First-principles data

When CsTlFe2Br8 (P-1, #2) is calculated with r²SCAN+U+rVV10, the energy above the hull (EAH) is 41 meV/atom, the density ρ is 4.09 g cm⁻³ and the ΔHf (incl. SOC) is -0.927 eV per atom. We ran r2SCAN on NbMoPt6 (Pmm2, #25) and found that its D(EF) is 0.55 per eV per atom. When SrAu3Ga2 (C2/m, #12) is calculated with r2SCAN, the dNN(Au–Ga) is 2.51 Å, the dNN(Sr–Au) is 3.29 Å and the dNN(Sr–Ga) is 3.30 Å. When HfTcFeSb (F-43m, #216) is calculated with r²SCAN shifted to the HSE06 gap, the direct optical absorption coefficient α at λ = 589 nm is 19 per μm and the theoretical maximum power conversion efficiency of a 0.5 μm thick solar cell from direct absorption is 32.5 %. We ran r2SCAN on MnCu5Au4 (C2/m, #12) and found that its average Bader volume of Mn is 10.8 Å3, its average Bader volume of Cu is 11.6 Å3 and its average Bader volume of Au is 18.6 Å3. When HfBr2Cl6 (C2/c, #15) is calculated with r²SCAN+rVV10 shifted to the HSE06 gap, the E_onset (direct absorption, α = 1/μm) is 3.90 eV, the calculated E_onset − Eg is 0.39 eV, the E_onset (direct absorption, α = 10/μm) is 3.98 eV, the direct optical absorption coefficient α at λ = 589 nm is 0.00 per μm and the theoretical maximum power conversion efficiency of a 0.5 μm thick solar cell from direct absorption is 0.4 %. When K3Pm2TbS6 (C2/m) is calculated with r²SCAN+rVV10, the potassium 3p occupation number per atom is 6.0, the centre of gravity of the occupied K 3p states with respect to the top of the valence band is -12.63 eV, the promethium 5d occupation number per atom is 1.8, the terbium 5d occupation number per atom is 1.8, the sulfur 3p occupation number per atom is 4.9 and the centre of gravity of the occupied S 3p states with respect to the top of the valence band is -1.33 eV. We ran r2SCAN on TaIrAu (Imm2) and found that its Fermi-level density of states g(EF) in the presence of SOC is 0.46 per eV per atom.